First-principles data

[HSE06 on r2SCAN geometries] a-InGaZnO₄, O atom (bonded to 1 In and 2 Ga; to 2 In and 2 Ga without the defect; 2.00 Å from the defect) at an O vacancy holding one H (charge +1; as H on metal; the missing O was bonded to 1 In, 1 Ga and 1 Zn; nearest metals In at 1.9 Å, Ga at 2.3 Å, Zn at 2.4 Å, In at 2.8 Å and In at 3.4 Å) (remark: such values missed their lab check; a learned potential made the glass): quadrupole coupling C_Q of ¹⁷O = 5.34 MHz